Computed values

Formula & Space group & System & Functional & Remark & Energy change of the overall reaction per etched atom [eV] \\
\hline
periodic bulk crystal of AgCl & Fm-3m & etch reaction AgCl(s) + H(Me2amd)(g) → Ag(Me2amd)(g) + HCl(g) (Me2amd = N,N'-dimethylacetamidinate) & r²SCAN+rVV10 & - & 3.57 \\
periodic bulk crystal of CaF$_2$ & Fm-3m & etch reaction CaF2(s) + 2 HCOOH(g) → Ca(HCOO)2(g) + 2 HF(g) & ωB97M-V//r²SCAN+rVV10 & only r2SCAN+rVV10 has a lab check's verdict & 3.70 \\
MgO (100) surface, no adsorbates & - & reaction Mg* + 2 HCl(g) + 2 NMe3(g) → Mg vacancy holding 2 H + MgCl2(NMe3)2(g) at a top Mg atom (originally bonded to 5 O), 1.41 nm² surface cell & r²SCAN+rVV10 & not checked against measurements & -1.62 \\
ZnF2(110) & - & reaction Zn* + 2 F* + Hacnac(g) → Zn vacancy + ZnF(acnac)(g) + HF(g) (acnac = 4-iminopent-2-en-2-olate) at a top Zn atom (originally bonded to 5 F), 1.65 nm² cell & ωB97M-V//r²SCAN+rVV10 & r2SCAN+rVV10 missed its lab check on which materials etch & 3.25 \\
fluorinated monoclinic HfO2(-111), with 18.3 F per nm² & - & reaction Hf* + 4 F* + 3 C2H6(g) → Hf vacancy + HfF(C2H5)3(g) + 3 HF(g) at a top Hf atom (originally bonded to 6 F; already out on the surface, 6.3 Å from its lattice site), in a rebuilt form of the surface, 1.31 nm² cell & HSE06-D3(BJ)//r²SCAN+rVV10 & r2SCAN+rVV10 missed its lab check on which materials etch; the surface has many rebuilt forms, and lower ones may exist; the surface is metastable, as it has a lower form & 9.60 \\
β-ZrF$_4$(100) with one extra ZrF$_4$ unit & - & reaction Zr* + 4 F* + 4 SiBr4(g) → ZrBr4(g) + 4 SiFBr3(g) at the added Zr atom (originally bonded to 6 F), 1.54 nm² surface cell & r²SCAN+rVV10 & this method missed its lab check on which materials etch & 0.53 \\
fivefold site of ScF$_3$(100) & - & reaction Sc* + 3 F* + CH3CN(g) → Sc vacancy + ScF3(CH3CN)(g) at a top Sc atom (originally bonded to 5 F), 1.62 nm² surface cell & r²SCAN+rVV10 & not checked against measurements; includes a rearrangement of the surface; the vacancy's form may be peculiar to r2SCAN+rVV10 & 4.11 \\
bulk GaF3 & R-3c & etch reaction GaF3(s) + 2 NH3(g) → GaF(NH2)2(g) + 2 HF(g) & HSE06-D3(BJ)//r²SCAN+rVV10 & only r2SCAN+rVV10 has a lab check's verdict & 3.16 \\
α-PdCl$_2$(110) slab & - & reaction Pd* + 2 Cl* + H2O(g) → Pd vacancy + PdCl(OH)(g) + HCl(g) at a top Pd atom (originally bonded to 4 Cl), 1.55 nm² surface cell & HSE06-D3(BJ)//r²SCAN+rVV10 & r2SCAN+rVV10 missed its lab check on which materials etch; another spin state is close in energy & 6.43 \\
SnF$_4$(001) surface & - & reaction Sn* + 4 F* + 4 Si(CH3)3(OCH3)(g) → Sn vacancy + Sn(OCH3)4(g) + 4 SiF(CH3)3(g) at a top Sn atom (originally bonded to 6 F), 1.65 nm² surface cell & RPBE//r²SCAN+rVV10 & r2SCAN+rVV10 missed its lab check on which materials etch & 0.47 \\
BaF$_2$(111) surface & - & reaction Ba* + 2 F* + 2 CH3OH(g) → Ba vacancy + Ba(OCH3)2(g) + 2 HF(g) at a top Ba atom (originally bonded to 7 F), 1.48 nm² surface cell & rev-vdW-DF2//r²SCAN+rVV10 & r2SCAN+rVV10 missed its lab check on which materials etch & 6.96 \\
LaF$_3$(0001) surface & - & reaction La* + 3 F* + NH3(g) → La vacancy + LaF2(NH2)(g) + HF(g) at a top La atom (originally bonded to 9 F), 1.33 nm² surface cell & HSE06-D3(BJ)//r²SCAN+rVV10 & r2SCAN+rVV10 missed its lab check on which materials etch & 7.36 \\
periodic bulk crystal of Y$_2$O$_3$ & Ia-3 & etch reaction 1/2 Y2O3(s) + 3 HCl(g) + THF(g) → YCl3(THF)(g) + 1.5 H2O(g) & r²SCAN+rVV10 & - & -0.38 \\
bare NiO(100) & - & reaction Ni* + 2 HCl(g) + 2 PMe3(g) → Ni vacancy holding 2 H + NiCl2(PMe3)2(g) at a top Ni atom (originally bonded to 5 O), 1.38 nm² cell & ωB97M-V//r²SCAN+rVV10 & not checked against measurements; another spin state is close in energy & -2.07 \\
solid Ni & Fm-3m & etch reaction Ni(s) + 2 HCl(g) + pyridine(g) → NiCl2(py)(g) + H2(g) (py = pyridine) & RPBE//r²SCAN+rVV10 & only r2SCAN+rVV10 has a lab check's verdict & 0.05 \\
ZrF$_4$ (amorphous) & - & reaction Zr* + 4 F* + 2 SiBr4(g) → Zr vacancy + ZrF2Br2(g) + 2 SiFBr3(g) at a top Zr atom (originally bonded to 6 F), 1.39 nm² surface cell & rev-vdW-DF2//r²SCAN+rVV10 & r2SCAN+rVV10 missed its lab check on which materials etch; one site of one small amorphous model & 1.88 \\